compound & symmetry & system & functional & remark & result \\
\hline
TiW2Mn & F-43m & - & BLYP & doubtful: it includes the strain energy of another functional's geometry & ΔE$_{f}$ -0.05 eV atom⁻¹ \\
RbAu$_{2}$PSe$_{4}$ & I222 & - & PET-OMAD-S (machine-learned potential) & - & mean atomic volume 27.8 Å³ per atom \\
MgCd$_{2}$S$_{3}$(001) slab & Immm & 11.3 Å film & rev-vdW-DF2 & - & E$_{vac}$ − E$_{VBM}$ 5.64 eV \\
Sr$_{3}$BiO$_{6}$ & R$\bar{3}$ & neutral antisite Sr on the Bi sublattice (Sr$_{\mathrm{Bi}}$) (site 2 of 2), 40-atom cell & DFT-LDA & - & density of states within about 0.4 eV of the Fermi energy 1.098 states/eV per atom \\